Crystal, Case, Method, Remark, "V_O filling energy per ½F₂ (charge 0 vacant, +1 occupied, ε_F at the CBM, negative if energy is released) [eV]", "V_O filling energy per ½F₂ (charge +2 vacant, +1 occupied, ε_F at the CBM, negative if energy is released) [eV]"
F on O's site in amorphous InGaZnO4 (cooled at 270 K/ps), "at an O site originally bonded to Zn at 1.87 Å, Zn at 1.98 Å, In at 2.08 Å, In at 2.22 Å", HISS, a learned potential made the glass; not checked against measurements; one site in one model, -4.37, -5.85